Calculated properties

Q: What does r2SCAN+U give for CaMnSnO₄ in Imma, no. 74?
A: The valence-band separation Ev1 − Ev2 within the VBM spin channel is 0.00 eV.

Task: estimate the r2SCAN+rVV10 result for Rb₂AgPS₄ in P1̄, no. 2.
Answer: C45 1.3 GPa, C46 -1.6 GPa and C56 0.4 GPa

Task: estimate the r2SCAN result for La₅Mg₃ in Cmmm, no. 65.
Answer: La 5d contribution to N(EF) in states per eV per La atom 1.53 and La 4f contribution to N(EF) in states per eV per La atom 0.14

Q: What does r2SCAN give for CaIrInGa in C2/m, no. 12?
A: The C44 is 62.6 GPa, the C55 is 38.4 GPa, the C66 is 30.2 GPa, the C15 is 1.7 GPa, the C25 is 1.6 GPa and the C35 is -7.3 GPa.

Q: What does r2SCAN+rVV10 give for Cs₂AuVS₄ in Fddd, no. 70?
A: The 5p orbital population per Cs atom (occupied states) is 6.0, the centroid of the occupied Cs 5p PDOS (E_VBM = 0) is -8.35 eV, the 5d orbital population per Au atom (occupied states) is 9.4, the centroid of the occupied Au 5d PDOS (E_VBM = 0) is -4.03 eV, the 3d orbital population per V atom (occupied states) is 3.8 and the centroid of the occupied V 3d PDOS (E_VBM = 0) is -2.87 eV.

Q: What does r2SCAN+rVV10 give for RbLiBeBr4 in P21/m?
A: The conduction-band effective mass is 0.35 m_e.

Task: estimate the r2SCAN result for Ba₃CaLa₂Cu₆O₁₃ in Cm, no. 8.
Answer: DOS effective mass md* of the conduction band 1.6 m_e, CB effective density of states at 300 K 4.9e+19 per cm³, energy distance to the next-lowest conduction band with the same spin orientation 0.11 eV, hole effective mass mh* 1.3 m_e, hole DOS mass mdh 2.1 m_e and effective density of states at the valence band edge at 300 K 7.8e+19 per cm³

Q: What does HSE06 give for Cs₂WO₄ in C2/m, no. 12?
A: The calculated smallest valence-to-conduction band separation at the same k-point is 6.37 eV, the calculated band gap in the presence of spin-orbit coupling is 6.31 eV and the calculated SOC-corrected minimum direct gap is 6.36 eV.

Task: estimate the r2SCAN result for Ta₂TeSe₂ in P2₁/m, no. 11.
Answer: tellurium electric field gradient (Vzz) -3.62 ×10²¹ V/m² and electric field gradient asymmetry η at the tellurium nucleus 0.76

Task: estimate the r2SCAN result for Zr4CuSnC2 in P-6m2.
Answer: volume-specific absorption cross-section σ_abs/V of a small sphere in H₂O (400–700 nm) 14 μm²/μm³ and volume-specific absorption cross-section σ_abs/V of a small sphere in H₂O (700–1350 nm) 6.9 μm²/μm³

Task: estimate the r2SCAN result for monazite-type EuPO₄.
Answer: ⟨q_Bader⟩(Eu) 2.23 e, ⟨q_Bader⟩(P) 3.88 e and ⟨q_Bader⟩(O) -1.53 e

Q: What does r2SCAN give for Pr₂ThS₅ in Pnma, no. 62?
A: The ΔEf is -2.38 eV atom⁻¹.

Q: What does r2SCAN give for CaMg₂Pt in Pnma, no. 62?
A: The closest Mg–Pt contact distance is 2.75 Å and the closest Ca–Pt contact distance is 2.95 Å.

Task: estimate the HSE06 result for RbNa2VS4 in I-42m.
Answer: calculated smallest valence-to-conduction band separation at the same k-point 2.41 eV and calculated band gap in the presence of spin-orbit coupling 2.40 eV

Task: estimate the r2SCAN result for CaYGa3 in Cmcm.
Answer: ⟨q_Bader⟩(Ca) 1.40 e, ⟨q_Bader⟩(Y) 1.59 e and ⟨q_Bader⟩(Ga) -1.00 e

Q: What does r2SCAN give for CdGaIO₆ in P3̄1c, no. 163?
A: The 4d orbital population per Cd atom (occupied states) is 9.9, the centroid of the occupied Cd 4d PDOS (E_VBM = 0) is -5.68 eV, the 4s orbital population per Ga atom (occupied states) is 0.5, the centroid of the occupied Ga 4s PDOS (E_VBM = 0) is -5.86 eV, the 4p orbital population per Ga atom (occupied states) is 0.7 and the centroid of the occupied Ga 4p PDOS (E_VBM = 0) is -3.84 eV.